* Al3PtZr2 (space group #156): r2SCAN-L volume 18.2 Å³ per atom
* ordered Mg0.75Zn0.25O (space group #221): GGA-PBEsol volume 9.4 Å³ per atom
* Zr3AuZn2 (space group P4mm): vdW-DF2 volume 20.8 Å³ per atom
* GaHfIr2 (space group #139), (001)-plane biaxial strain: -0.8%: r²SCAN volume 15.5 Å³ per atom
* L12-ordered CoNi3, (001)-plane biaxial strain: +0.8%: HSE (remark: doubtful: the cells may be in different spin or electronic states, so their differences needn't come from the stated change) volume 11.0 Å³ per atom
* ordered HgSi0.25Ge0.75 (space group #160): HSE volume 26.4 Å³ per atom
* Cl4O4Sc3V (space group #42): rVV10 volume 18.1 Å³ per atom
* ordered Mo0.5W1.5Ta (space group #10): AM05 volume 16.1 Å³ per atom